Computed values

compound & space group & case & theory & BEEF-vdW decomposition energy ΔEd (compound minus competing-phase mixture) [meV per atom] \\
\hline
VAlB & Cmcm & compare: mixture & BEEF-vdW against the same mixture & 44 \\